First-principles data

compound & system & functional & remark & result \\
\hline
ClF3 adsorbed on TiN(111), with a full layer of O in the places of the next N, and H on one O in three & coverage 1.08 per nm², reacted: split into Cl (on Ti), 2 × F (on Ti) and HF (with H from the surface, unbound), 3 Cl-F bonds opened & rev-vdW-DF2 & an idealized termination & shortest F_ads–Ti_surf bond distance 1.78 Å \\
CHF$_3$ adsorbed on a bare TiSi$_2$ (C54) (001) slab & associative (non-dissociative) adsorption at 0.64 nm⁻² & rev-vdW-DF2 & the thin slab distorts; the surface is metastable, as it has a lower form & shortest F_ads–Ti_surf bond distance 2.33 Å \\
SiF$_4$ adsorbed on the Si/Ti-terminated Ti$_5$Si$_3$(0001) surface & - & rev-vdW-DF2 & the program warned about an electronic state & smallest bond length between F of the adsorbate and Ti of the surface 2.06 Å; smallest bond length between Si of the adsorbate and Ti of the surface 2.65 Å; longest intra-adsorbate F-Si bond length 1.79 Å \\
MoF6 adsorbed on bare rutile TiO2(110) & coverage 0.87 per nm², intact & r2SCAN+rVV10 & the gap nearly closes, so it's sensitive to the cell and method; at best metastable, as a reacted form is lower in r2SCAN+rVV10 & shortest F_ads–Ti_surf bond distance 2.36 Å; largest change in molybdenum-fluorine bond length on adsorption 0.042 Å \\